First-principles data

Q: What does DFT-r2SCAN give for the Mg31ZnO32(110) surface (P4/mmm, No. 123)?
A: The surface energy γ is 1.1 J/m2.